{"compound": "amorphous In-Zn oxide (In:Zn = 1:2)", "system": "Zn atom (bonded to 4 O; 3.22 Å from the defect) (the higher in shift of 2 such) at an O vacancy (charge 0; the missing O was bonded to 2 In and 2 Zn; nearest metals In at 1.7 Å, Zn at 2.1 Å, Zn at 2.4 Å, In at 2.6 Å and Zn at 3.2 Å)", "method": "r²SCAN", "remark": "not checked against measurements; a learned potential made the glass; it may ionize in a larger cell; with the core hole its sign may differ", "initial-state zinc 1s core-electron binding energy minus its mean value in the film without defects [eV]": 0.41, "initial-state Zn 1s core-level binding energy shift relative to the same atom in the defect-free structure [eV]": 0.11}
{"compound": "amorphous InZnO_x (In/Zn = 1/5)", "system": "Zn atom (bonded to 4 O; 3.38 Å from the defect) at interstitial H (charge +1; as a hydroxyl; nearest metals Zn at 2.3 Å, Zn at 2.4 Å, Zn at 2.5 Å, Zn at 2.5 Å and Zn at 2.8 Å)", "method": "r²SCAN", "remark": "not checked against measurements; a learned potential made the glass; without the cell's charged background, about 0.2 eV higher per unit of positive charge; with the core hole its sign may differ", "initial-state zinc 1s core-electron binding energy minus its mean value in the film without defects [eV]": 0.09, "initial-state Zn 1s core-level binding energy shift relative to the same atom in the defect-free structure [eV]": 0.13}
{"compound": "amorphous GaZnO_x (Ga/Zn = 1/2)", "system": "Zn atom (bonded to 4 O; 2.40 Å from the defect) at interstitial H (charge -1; as a hydroxyl; nearest metals Zn at 2.4 Å, Zn at 2.5 Å, Ga at 2.6 Å, Zn at 2.7 Å and Ga at 3.2 Å)", "method": "r²SCAN", "remark": "not checked against measurements; a learned potential made the glass; the structure isn't a minimum in HSE06; metals trap two of the electrons, and in HSE06 such forms are almost never as stable as charge +1; includes a lasting rearrangement of the glass; without the cell's charged background, about 0.2 eV higher per unit of positive charge; with the core hole its sign may differ", "initial-state zinc 1s core-electron binding energy minus its mean value in the film without defects [eV]": 0.02, "initial-state Zn 1s core-level binding energy shift relative to the same atom in the defect-free structure [eV]": 0.67}